First-principles data

We ran r2SCAN on CeP5 (P2_1/m, #11) and found that its volume is 21 Å³/atom. We ran HSE06 on AgBiTi2O6 (Cm, #8) and found that its theoretical least direct gap is 3.50 eV. We ran r2SCAN on Li2TbGa (Fm-3m, #225) and found that its formation energy is -0.3 eV/atom. When iron monosilicide (FeSi) (Pm-3m, #221) is calculated with phonons alone in r2SCAN, at 300 K, the mean free path of electrons at 300 K in r2SCAN is 68.7 nm.